Formula, System, Theory, Remark, Average bond length between N in the second atomic layer and its host neighbors [Å]
hydrogen-passivated silicon (001) 2×1 surface at +1.5% strain parallel to the surface, "neutral N atom on Si's site, surface cell area 2.44 nm²", r2SCAN+rVV10, includes a rearrangement of the surface; the dopant has lost some of that site's bonds, 1.80